Computed values

At the r2SCAN level, tribarium silicate (Ba<sub>3</sub>SiO<sub>5</sub>) (space group I4/mcm) shows a formation energy of -3.16 eV per atom.
At the r2SCAN level, MnNi5 (space group Cmmm) shows a formation energy of -0.13 eV per atom.
According to r2SCAN, Ag<sub>2</sub>MgSiSe<sub>3</sub>S (space group P1) has a formation energy of -0.66 eV per atom.
According to r2SCAN+U, ZnMnTi2O6 (space group R-3) has a formation energy of -2.75 eV per atom.
According to r2SCAN, CaRh<sub>4</sub>Si<sub>3</sub> (space group P4/mmm) has a formation energy of -0.95 eV per atom.
At the r2SCAN+rVV10 level, Mg<sub>3</sub>TeSe<sub>2</sub> (space group Cc) shows a formation energy of -1.30 eV per atom.
At the r2SCAN+rVV10 level, AgMg2InTe4 (space group I-4) shows a formation energy of -0.67 eV per atom.
At the HSE06+D3 level, Ag<sub>2</sub>Ga<sub>2</sub>Te<sub>3</sub>S (space group C2) shows a formation energy of -0.37 eV per atom.
At the r2SCAN+U level, A-site-ordered perovskite Fe₄Cu₃NdO₁₂ shows a formation energy of -1.57 eV per atom.
At the r2SCAN+rVV10 level, ZrGeTe<sub>4</sub> (space group Cmc2<sub>1</sub>) shows a formation energy of -0.60 eV per atom.
At the r2SCAN level, TiMoN<sub>2</sub> (space group Pmmn) shows a formation energy of -1.19 eV per atom.
At the r2SCAN+U level, GdCu<sub>3</sub>Fe<sub>4</sub>O<sub>12</sub> (space group Im-3) shows a formation energy of -1.56 eV per atom.
At the r2SCAN level, delafossite AgInO2 (space group R-3m) shows a formation energy of -1.24 eV per atom.
According to r2SCAN, monoclinic lanthanum orthotantalate has a formation energy of -3.52 eV per atom.
At the r2SCAN level, MnRuAl<sub>2</sub> (space group P4/mmm) shows a formation energy of -0.55 eV per atom.
At the r2SCAN level, Ho<sub>6</sub>Mn<sub>23</sub> (space group Fm-3m) shows a formation energy of -0.11 eV per atom.
At the r2SCAN level, DyPt2Si2 (space group I4/mmm) shows a formation energy of -1.10 eV per atom.
According to r2SCAN+rVV10, GeSiTe<sub>3</sub> (space group P-31m) has a formation energy of -0.07 eV per atom.
At the r2SCAN+rVV10 level, Ti<sub>5</sub>Ni<sub>3</sub> (space group R-3m) shows a formation energy of -0.28 eV per atom.
According to r2SCAN+rVV10, silicon oxide phosphate (Si<sub>5</sub>O(PO<sub>4</sub>)<sub>6</sub>) (space group R-3) has a formation energy of -2.64 eV per atom.
According to r2SCAN+rVV10, In3GaTe4 (space group I-42m) has a formation energy of -0.36 eV per atom.
Experiment gives Y2WO6 (P2/c) a formation enthalpy of -2929 kJ/mol, or -3.373 eV/atom. According to r2SCAN, yttrium oxytungstate (Y<sub>2</sub>WO<sub>6</sub>) (space group I-42m) has a formation energy of -3.21 eV per atom.
As measured, NbO2 (P42/mnm) has a formation enthalpy of -797 kJ/mol (rutile type). According to r2SCAN, rutile niobium(IV) oxide (space group P4<sub>2</sub>/mnm) has a formation energy of -2.74 eV per atom.
At the r2SCAN+rVV10 level, (BrOF<sub>2</sub>)(AsF<sub>6</sub>) (space group Pna2<sub>1</sub>) shows a formation energy of -1.61 eV per atom.
According to r2SCAN, Ti<sub>6</sub>Ga<sub>2</sub>C (space group Fm-3m) (non-spin-polarized) has a formation energy of -0.49 eV per atom.
According to r2SCAN+rVV10, Ca<sub>5</sub>P<sub>8</sub> (space group C2/m) has a formation energy of -1.09 eV per atom.
According to r2SCAN+rVV10, In<sub>2</sub>AlAsSe<sub>3</sub> (space group Cm) has a formation energy of -0.66 eV per atom.
At the r2SCAN level, Mn2CoRhAs2 (space group Pm) shows a formation energy of -0.40 eV per atom.
According to r2SCAN+rVV10, Sb<sub>2</sub>AsS<sub>2</sub> (space group C2/m) has a formation energy of -0.23 eV per atom.
According to r2SCAN, SrCuF4 (space group I4/mcm) has a formation energy of -3.06 eV per atom.
According to r2SCAN, Sc<sub>5</sub>Co<sub>2</sub> (space group C2/c) has a formation energy of -0.13 eV per atom.
According to r2SCAN, C14 Nb<sub>2</sub>Co<sub>3</sub>Si has a formation energy of -0.35 eV per atom.